Simulation summary

HfO2 [Pca21], C on O's site next to a vacancy of O, charge +1, spin 1/2, on the O site with 4 Hf at a mean 2.18 Å and the O site with 4 Hf at a mean 2.18 Å, about C1 symmetry, nucleus: Hf with 6 O at 2.06 to 2.25 Å and 1 C at 2.32 Å, 2.32 Å from the atom with the most spin; DD-PBE0 on HSE06 geometries (remark: this charge is never the stable one; the electron may be partly the host's own; the isotropic part lacks core polarization); Hf-177 isotropic HFCC: 64.2 MHz; ¹⁷⁷Hf anisotropic hyperfine parameter b (A∥ = a + 2b): 6.50 MHz